Simulation summary

compound & system & functional & remark & result \\
\hline
NH$_{2}$/NH-terminated amorphous Si$_{3}$N$_{4}$ (4.3 NH$_{2}$/nm², 4.3 NH/nm²) & reaction [C11H19O2]* + RuO4 → [C11H19O2]O2RuO2* at a full inhibitor layer of 2,2,6,6-tetramethyl-3,5-heptanedione (enol) (bound by Hthd + NH2* → C11H19O2* + NH3; 1.7 per nm²), 1.16 nm² slab cell, gas phase at 10 Pa & transition-state theory on rev-vdW-DF2//r2SCAN+rVV10 & not checked against measurements; its edge-sharing tetrahedra may be unusually reactive; its electronic state is in doubt; one patch of a glass that a learned potential made; the slab has a lower form; with estimated vibrations & Arrhenius activation energy referenced to the adsorbed state at 250 °C 1.12 eV; base-10 logarithm of the unimolecular rate constant from the adsorbed state in s⁻¹ at 250 °C 0.3; log10 of the one-way (forward) rate per site in s⁻¹ at 250 °C, with no reverse reaction -7.1 \\
model SiOCH: methylated a-SiO$_{2}$, 2.8 Si-CH$_{3}$ nm⁻², 1.4 OH nm⁻² & reaction EtOH → OEt* + H* (by O-H scission, opening one of the surface's Si-O bonds; EtOH = ethanol), 1.45 nm² slab cell, gas phase at 10 Pa & transition-state theory on HSE06-D3(BJ)//r2SCAN+rVV10 & r2SCAN+rVV10 missed its lab check on sticking probabilities; one patch of a glass that a learned potential made; the slab may have a lower form & Arrhenius activation energy referenced to the adsorbed state at 250 °C 0.82 eV; base-10 logarithm of the unimolecular rate constant from the adsorbed state in s⁻¹ at 250 °C 3.7; log10 of the backward rate constant (s⁻¹) at 250 °C 3.9; log10 of the one-way (forward) rate per site in s⁻¹ at 250 °C, with no reverse reaction -1.9 \\
pristine W(110) & reaction Mo(C6H6)2 → C12H11Mo* + H* (by C-H scission) at a full inhibitor layer of (dimethylamino)trimethylsilane (bound by SiMe3(NMe2) → SiC5H14N* + ½ H2; 2.0 per nm²), less one molecule per cell,, 1.48 nm² slab cell, gas phase at 10 Pa & transition-state theory on rev-vdW-DF2//r2SCAN+rVV10 & not checked against measurements; with estimated vibrations & Arrhenius activation energy referenced to the adsorbed state at 250 °C 0.10 eV; base-10 logarithm of the unimolecular rate constant from the adsorbed state in s⁻¹ at 250 °C 12.1; log10 of the backward rate constant (s⁻¹) at 250 °C 8.4 \\
a-Al$_{2}$O$_{3}$ slab with 7.2 surface OH per nm² & reaction O-H* + HfCl4 → O-HfCl3* + HCl at a full inhibitor layer of bis(dimethylamino)dimethylsilane (bound by SiMe2(NMe2)2 + H* → SiC4H12N* + C2H7N; 1.8 per nm²), 1.11 nm² slab cell, gas phase at 10 Pa & transition-state theory on HSE06-D3(BJ)//r2SCAN+rVV10 & not checked against measurements; a lower path may exist; from a constrained structure, not a true saddle; one patch of a glass that a learned potential made; the slab has a lower form; the top may be a constrained point on the way into the layer; with estimated vibrations & Arrhenius activation energy referenced to the adsorbed state at 250 °C 1.20 eV; base-10 logarithm of the unimolecular rate constant from the adsorbed state in s⁻¹ at 250 °C 2.8; decadic logarithm of the reaction probability per incident molecule at 250 °C -1.3 \\
pristine Cu(111) & reaction Ru(EtCp)2 → C14H17Ru* + H* (by C-H scission; Ru(EtCp)2 = bis(ethylcyclopentadienyl)ruthenium) at a full inhibitor layer of iodoethane (bound by EtI → C2H5* + I*; 2.7 per nm²), less one molecule per cell,, 1.48 nm² slab cell, gas phase at 10 Pa & transition-state theory on r2SCAN+rVV10 & not checked against measurements; an unconfirmed saddle; with estimated vibrations & Arrhenius activation energy referenced to the adsorbed state at 250 °C 0.87 eV; log10 of the pre-exponential factor for the reaction from the adsorbed state in s⁻¹ at 250 °C 13.9; base-10 logarithm of the unimolecular rate constant from the adsorbed state in s⁻¹ at 250 °C 5.5; log10 of the backward rate constant (s⁻¹) at 250 °C 5.2; decadic logarithm of the reaction probability per incident molecule at 250 °C -3.0 \\
pristine Ru(0001) & reaction Ru(chd)(CO)3 → Ru(chd)(CO)2* + CO* (Ru(chd)(CO)3 = tricarbonyl(1,3-cyclohexadiene)ruthenium) at a full inhibitor layer of acetylacetone (enol) (bound by Hacac → C5H7O2* + ½ H2; 2.5 per nm²), 1.57 nm² slab cell, gas phase at 10 Pa & transition-state theory on r2SCAN+rVV10 & not checked against measurements; from a constrained structure, not a true saddle; the inhibitors move aside, over an unknown barrier; the top may be a constrained point on the way into the layer; with estimated vibrations & Arrhenius activation energy referenced to the adsorbed state at 250 °C 1.45 eV; log10 of the pre-exponential factor for the reaction from the adsorbed state in s⁻¹ at 250 °C 12.1; base-10 logarithm of the unimolecular rate constant from the adsorbed state in s⁻¹ at 250 °C -1.9; log10 of the backward rate constant (s⁻¹) at 250 °C -9.9; decadic logarithm of the reaction probability per incident molecule at 250 °C -13.4 \\
clean (100) surface of TiN & reaction TiI4 → TiI3* + I*, 1.16 nm² slab cell, gas phase at 10 Pa & transition-state theory on r2SCAN+rVV10 & this method missed its lab check on sticking probabilities & Arrhenius activation energy referenced to the adsorbed state at 250 °C 0.75 eV; log10 of the pre-exponential factor for the reaction from the adsorbed state in s⁻¹ at 250 °C 13.0; base-10 logarithm of the unimolecular rate constant from the adsorbed state in s⁻¹ at 250 °C 5.9; log10 of the backward rate constant (s⁻¹) at 250 °C 11.6; log10 of the one-way (forward) rate per site in s⁻¹ at 250 °C, with no reverse reaction 4.0 \\